ZrWSe4 (space group P-6m2, no. 187) / PBE+D3(BJ) (remark: doubtful) / density of electronic states g(E) within roughly 0.2 eV on either side of the Fermi level 0.205 states/eV per atom
WNb2CN2 (space group C2) / PBEsol / density of electronic states g(E) within roughly 0.2 eV on either side of the Fermi level 0.117 states/eV per atom / ρ0λ averaged over transport directions 50.42 10⁻¹⁶ Ω m²
VNi3 (space group I4/mmm), on the lattice of VPd3 / PBEsol / density of electronic states g(E) within roughly 0.2 eV on either side of the Fermi level 0.968 states/eV per atom / ⟨vF⟩ 2.047 10⁵ m/s / largest single-site spin moment (m_max) 0.000 Bohr magnetons
LiAg2Sn (space group Fm-3m), on the lattice of LiPd2Sn / LDA / density of electronic states g(E) within roughly 0.2 eV on either side of the Fermi level 0.196 states/eV per atom / ⟨vF⟩ 13.59 10⁵ m/s
MoO2Se (space group P4/mmm), at 15 GPa / PBE (remark: doubtful) / density of electronic states g(E) within roughly 0.2 eV on either side of the Fermi level 0.150 states/eV per atom / ⟨vF⟩ 4.818 10⁵ m/s
TaVTe2 (space group R-3m) / LDA / density of electronic states g(E) within roughly 0.2 eV on either side of the Fermi level 1.213 states/eV per atom / ⟨vF⟩ 3.097 10⁵ m/s
TaRuCN (space group P63mc, no. 186) / revTPSS (remark: doubtful: the result may owe much to the strain of another method's geometry) / density of electronic states g(E) within roughly 0.2 eV on either side of the Fermi level 0.217 states/eV per atom
TiHf2Se4Te2 (space group P3m1, no. 156), +2.4% equibiaxial strain in (0001) / PBE+D3(BJ) (remark: doubtful) / density of electronic states g(E) within roughly 0.2 eV on either side of the Fermi level 0.217 states/eV per atom
CuSiO3 (space group Pmn21), at 1.5 GPa / PBE+D3(BJ) / density of electronic states g(E) within roughly 0.2 eV on either side of the Fermi level 0.367 states/eV per atom
Sb2TiAlO6 (space group Pmm2, no. 25) / LDA / density of electronic states g(E) within roughly 0.2 eV on either side of the Fermi level 0.245 states/eV per atom / spin polarization P close to the Fermi level 42.43 % / largest single-site spin moment (m_max) 0.410 Bohr magnetons
La2MnHfO6 (space group P4/mmm), at 6 GPa / LAK / density of electronic states g(E) within roughly 0.2 eV on either side of the Fermi level 0.293 states/eV per atom / spin polarization P close to the Fermi level -4.45 % / largest single-site spin moment (m_max) 3.910 Bohr magnetons
InBNSb (space group R3m, no. 160) / PBE / density of electronic states g(E) within roughly 0.2 eV on either side of the Fermi level 0.137 states/eV per atom / c-axis Drude plasma frequency 1.621 eV / ρ0λ averaged over transport directions 51.52 10⁻¹⁶ Ω m² / ab-plane ρ × λ 40.93 10⁻¹⁶ Ω m²